First-principles data

compound & case & method & remark & ⁶⁹Ga isotropic hyperfine coupling constant [MHz] & principal value of A(⁶⁹Ga) with the smallest magnitude [MHz] & ⁶⁹Ga hyperfine coupling A$_{yy}$ (intermediate-magnitude principal value) [MHz] & principal ⁶⁹Ga hyperfine coupling constant of largest magnitude [MHz] \\
\hline
amorphous Ga-Zn oxide (Ga:Zn = 5:1) & Ga atom (neighbours O at 1.81, 1.83, 1.85 and 1.86 Å; nearest metal Zn at 2.83 Å; 2.97 Å from the defect) at interstitial H (charge 0; as H on metal; nearest metals Zn at 1.9 Å, Ga at 2.2 Å, Ga at 2.8 Å, Ga at 2.9 Å and Ga at 3.0 Å) & HSE06 on r2SCAN geometries & a learned potential made the glass; this method's Ga and In couplings were 30 to 70% too small in two measured radicals; the isotropic part lacks core polarization; this form is never the stable one in HSE06 & -17.0 & -15.7 & -17.4 & -17.8 \\
amorphous InGaZnO4 of low density (4.75 g/cm³) & Ga atom (neighbours O at 1.84, 1.84, 1.84 and 1.88 Å; nearest metal In at 2.94 Å; 4.23 Å from the defect) at an O vacancy holding one H (charge 0; as H on metal; the missing O was bonded to 2 In and 1 Ga; nearest metals Ga at 1.8 Å, In at 2.2 Å, In at 2.4 Å, Ga at 3.3 Å and Zn at 3.3 Å) & DFT-r2SCAN & not checked against measurements; a learned potential made the glass; it may ionize in a larger cell; this method's Ga and In couplings were 30 to 70% too small in two measured radicals; the isotropic part lacks core polarization; this form is never the stable one in HSE06 & 242 & 236 & 237 & 254 \\